{"formula": "Sc4Sb2PS", "sg": "P2/m", "xc": "DFT (PBEsol)", "density of states within about 0.4 eV of the Fermi level [states/eV per atom]": 0.385}
{"formula": "In5Ga2Sb7", "sg": "I-4m2", "case": "S substituting for Sb (site 3 of 4), 1 in 14", "xc": "SevenNet-l3i5 (machine-learned potential)", "substitution energy [eV]": -0.60}